The reaction S-S + HBr → S-Br + H-S of one molecule with one S-S bond in GeS$_{2}$ (amorphous) (at one 2.06 Å bond picked as typical, with the attacked S bonded to 1 S and 1 Ge, and the leaving S to 1 S and 1 Ge at an angle of 94° to the bond, in the product) was studied in r2SCAN+rVV10 (remark: a learned potential made the glass), where its net charge on the attacked S by Bader partitioning equals -0.24 e, its Bader charge on the leaving S atom equals -0.24 e, its net Bader charge on the reacting molecule's Br equals -0.16 e and its transferred-H Bader charge equals 0.00 e.